formula	symmetry	case	functional	result
Fe3Sb4O6F6	R3m, #160	Mössbauer signal from 121Sb nuclei	r²SCAN	mean isomer shift against InSb -4.30 mm/s
CaPt3Cu2	P6/mmm, #191	-	r²SCAN	computed band gap 0.0 eV
V3Ru4Ga	Pmmm, #47	-	r²SCAN	interband ε2 (0.5 eV) 38; interband ε2 (0.75 eV) 29; interband ε2 (1 eV) 28; interband ε2 (1.25 eV) 33; interband ε2 (1.5 eV) 39; interband ε2 (2 eV) 39
CrMn2Rh	P4/mmm, #123	-	r²SCAN	plasma frequency 3.77 eV; rms Fermi velocity 5.16 ×10⁵ m/s; resistivity times mean free path 19.0 ×10⁻¹⁶ Ω m²; lowest plasma frequency 3.32 eV; highest plasma frequency 4.54 eV; resistivity times mean free path along best axis 12.6 ×10⁻¹⁶ Ω m²